(0001)-oriented V3Se4 surface [P63/m], film thickness 6.6 Å / PBEsol / DOS near E_F (about ±0.2 eV) 0.964 states/eV per atom
HfZrSn [P-62m] / PBEsol / DOS near E_F (about ±0.2 eV) 0.503 states/eV per atom / VRH shear modulus G 56.40 GPa / Young's modulus E in the Hill approximation 146.4 GPa / c11 201.3 GPa / c12 86.61 GPa / c13 92.96 GPa